First-principles data

Formula; Symmetry; Case; Functional; Remark; Result; expt.
Al2NiRu; P4mm; -; TPSS; -; density of states N(E) averaged over approximately E_F ± 0.4 eV 0.447 states/eV per atom; -
MoTaHfC3; P-3m1; at 20 GPa; DFT-LDA; -; density of states N(E) averaged over approximately E_F ± 0.4 eV 0.333 states/eV per atom; -
AlCuSb4O12; P2/m; -; PBE+U; doubtful: the average over energy may be far from the value at the Fermi level itself, and can even change the other way; density of states N(E) averaged over approximately E_F ± 0.4 eV 0.081 states/eV per atom; -
L10 PdMn; -; +1.5% shear strain between [100] and [001]; WC; -; "density of states N(E) averaged over approximately E_F ± 0.4 eV 0.481 states/eV per atom; largest local magnetic moment (spin contribution) 3.811 Bohr magnetons"; unstrained PdMn (CuAuI type, P4/mmm): ordered moment = 4.4 μB (for Mn, 298 K, neutron diffraction)
W3AlC2; P63/mmc; -; LAK; -; density of states N(E) averaged over approximately E_F ± 0.4 eV 0.636 states/eV per atom; -
Mo2TaC3; P-6m2; -; DFT (PBE); -; density of states N(E) averaged over approximately E_F ± 0.4 eV 0.405 states/eV per atom; -
W3NbSe8; P-6m2; -; LAK; -; density of states N(E) averaged over approximately E_F ± 0.4 eV 0.224 states/eV per atom; -
SnFe2Mn; P4/mmm; on the lattice of MnFe2Al; rVV10; -; "density of states N(E) averaged over approximately E_F ± 0.4 eV 0.950 states/eV per atom; spin polarisation near the Fermi level 34.54 %; largest local magnetic moment (spin contribution) 2.546 Bohr magnetons"; -
TiVO4; P21/c; +0.5% biaxial strain in the (001) plane; DFT (r2SCAN); doubtful; "density of states N(E) averaged over approximately E_F ± 0.4 eV 0.341 states/eV per atom; spin polarisation near the Fermi level 97.86 %"; -
L10 platinum manganese; -; +3% biaxial strain in the (001) plane, other dimensions held; DFT (PBEsol); doubtful: the run may have ended in a false, metastable or unconverged electronic or spin state; "density of states N(E) averaged over approximately E_F ± 0.4 eV 0.528 states/eV per atom; ω_max(Γ) of the simulation cell 209.0 cm-1; largest local magnetic moment (spin contribution) 3.629 Bohr magnetons; E(ε) − E(0) 27.91 meV/atom; mean in-plane stress σ_∥ (positive = tensile) 10.19 GPa"; unstrained MnPt (P4/mmm): ordered moment = 4.3 μB (for Mn, neutron diffraction)
platinum(IV) sulfide; Pa-3; -; DFT (PBEsol); -; density of states N(E) averaged over approximately E_F ± 0.4 eV 0.636 states/eV per atom; -
Ti5Si3; I4/mcm; -; DFT (PBE); -; density of states N(E) averaged over approximately E_F ± 0.4 eV 1.028 states/eV per atom; -
Ti3Ge2Si; P63/mmc; -; AM05; -; density of states N(E) averaged over approximately E_F ± 0.4 eV 0.390 states/eV per atom; -
Zr5Hf3N8; P3m1; -; DFT-LDA; -; density of states N(E) averaged over approximately E_F ± 0.4 eV 0.251 states/eV per atom; -
NiCoSi4; R-3m; -2.4% biaxial strain in the (0001) plane, other dimensions held; DFT-LDA; -; density of states N(E) averaged over approximately E_F ± 0.4 eV 0.179 states/eV per atom; -
NiCo3Si8; Pm-3m; at 12 GPa; DFT (PBEsol); -; density of states N(E) averaged over approximately E_F ± 0.4 eV 0.273 states/eV per atom; -